Calculated properties

crystal, symmetry, case, method, remark, result
amorphous HfO2 with 6.7 OH per nm², -, "B atom (bonded to 3 C, and to O of the surface) of intact adsorbed BMe3, coverage 0.84 per nm²", HSE06 ΔSCF on r²SCAN+rVV10 geometries, "its lab check passed, but had no case like this; one small patch, and a learned potential made the glass", binding energy E_b of the boron 1s level with respect to the vacuum level of the surface without adsorbates (calibrated to one measured line) 192.79 eV
Fe, Im-3m, "tensile loading in the [110] direction, uniaxial stress state", DFT (PBEsol), not checked against measurements; approximate; only a few wavevectors were tested, critical true stress σ_c (elastic instability occurs first) 29.8 GPa; tensile engineering strain at first instability 14.7 %
a-InGaZnO (In:Ga:Zn = 1:1:4), -, "O atom (neighbours Ga at 1.85 Å (which has 4 O), Zn at 1.91 Å (4 O), In at 2.11 Å (5 O)), no defects, quench #5, broadening = 1 eV, energy calibrated to expt. ZnO peak", LAK with a full core hole on r²SCAN geometries, not checked against measurements; a learned potential made the glass, "peak absorption cross section at the oxygen K edge (1st peak out of 4) 0.88 Mb; O K-edge XANES peak height (absolute cross section, 2nd of 4 peaks) 0.76 Mb; peak absorption cross section σ_peak at the oxygen K edge (3rd peak out of 4) 0.60 Mb; O K-edge NEXAFS peak height (absolute cross section, 4th of 4 peaks) 0.40 Mb"
vacant Ga site near the interface of pseudomorphic Al0.25Ga0.75N on GaN(0001), -, "3.5 Å deep in Al0.25Ga0.75N, from interface 2 (N-polar (000-1) GaN against Al0.25Ga0.75N), 4-fold N coordinated", HSE06 hybrid DFT, one site in one model; a metastable level; a broken-symmetry spin state; this method missed its lab check, "E(+1/0) − E_V, with E_V of GaN 0.62 eV; distance below the GaN CBM of the Fermi level at which charge states +1 and 0 have equal formation energy 2.59 eV; E(+1/0) − E_V, with E_V of Al0.25Ga0.75N 0.87 eV; distance below the Al0.25Ga0.75N CBM of the Fermi level at which charge states +1 and 0 have equal formation energy 2.85 eV"